Within PBEsol, 10H-ZnS in P63mc (+2.25% shear strain between [11-20] and [1-100]) is found to have a conduction-band effective mass of 0.17 m_0. Measurements on unstrained ZnS (phase not stated) find an electron mass of 0.28 m_e (at Γ). Al₂Ga₂NP₃ in No. 8 was studied in HSE06, where its calculated band gap equals 1.05 eV. Within HSE06, HfAl₂MnO₆ in No. 146 (remark: not the ground state) is found to have a density of 6.429 g/cm^3, a mean distance to the closest neighbouring atom of 1.915 Å, a lattice parameter a of 5.088 Å, a length of lattice vector c of 13.25 Å and a mean bond length between the Hf site and its 6 nearest neighbours of 2.098 Å. Ru2Co5Ni in I4/mmm was studied in PBEsol, where its DOS within ~0.2 eV of EF equals 1.422 states/eV per atom, its electron spin polarization in an energy window around EF equals 1.45 %, its maximum local spin moment equals 0.970 μ_B, its MCA energy (positive for easy-axis anisotropy) equals -0.017 meV per atom, its E_MCA/V (easy axis positive) equals -0.254 MJ/m³ and its mL (most magnetic element) equals 0.038 μ_B. Within optB88-vdW, ordered PbI₁.₅Br₀.₅ in No. 164 is found to have a formation energy of -0.91 eV per atom. Cu₅Mo in No. 65 was studied in EAM (force field) (remark: doubtful: it relaxed to a cell whose proportions differ from the given one's by over 8%), where its volume equals 13.4 A^3/atom. NiCuAl2 in Imm2 was studied in LDA, where its formation energy equals -0.33 eV per atom. Within PBEsol, LaAsO4 in I41/amd (-2% biaxial strain in the (001) plane) is found to have a ⟨σ∥⟩ (tension positive) of -4.012 GPa. Within r2SCAN+D3(BJ), Sn6H16O4P2 in P-1 (+0.75% biaxial strain in the (100) plane) is found to have a conduction-band effective mass of 0.57 m_0. ZnLaGeI in No. 166 (+1.2% biaxial strain in the (0001) plane) was studied in HSE06+D3, where its volume equals 30.0 A^3/atom. ordered Sn₀.₁₂₅Ge₀.₁₂₅Si₀.₇₅ in No. 1 was studied in HSEsol (remark: doubtful: it includes the strain energy of another functional's geometry), where its relative energy vs. I4̄ ordering equals -1.704 meV per atom. Within PBEsol, Hf3Zr5Zn2 in Amm2 is found to have a formation energy of -0.09 eV per atom. Within PBEsol, BaIn₄As₂ in No. 166 is found to have a DOS within ~0.2 eV of EF of 0.464 states/eV per atom. Co₃Pt in No. 221 was studied in EAM (force field), where its polycrystalline longitudinal elastic wave velocity vl equals 4.523 km s⁻¹, its vt (polycrystal) equals 2.049 km s⁻¹ and its Debye temperature from elastic constants equals 301.6 K. K₄Na₂AsBi in No. 187 was studied in PBEsol, where its volume equals 35.2 A^3/atom. Within MACE-MPA-0 (machine-learned potential), ZnWV in No. 156 is found to have a shear modulus (VRH average) of 64.73 GPa, a Young's modulus (Voigt–Reuss–Hill average) of 173.7 GPa, an elastic stiffness constant C11 of 287.9 GPa, an elastic stiffness constant C12 of 122.6 GPa, an elastic stiffness constant C13 of 118.4 GPa and an elastic stiffness constant C33 of 354.0 GPa.